DFT results

compound	space group	theory	theoretical min. direct gap [eV]
BaZnF4	Cmc21	GLLB-SC	8.363
ordered MgSe0.25Te0.75	P3m1, trigonal	HSE06@PBE	2.702